First-principles data

According to PW91, ordered Ga0.5Al0.5N in P3m1 (ε_biax = -1.5% in the (0001) plane) has an average volume per atom of 11.1 Å³ per atom. At the DFT-r2SCAN level, Cu2MgSiO4 in P-3m1 (6 GPa) (remark: doubtful) shows a mean density of states in a window of roughly ±0.2 eV centred on EF of 0.284 states/eV per atom.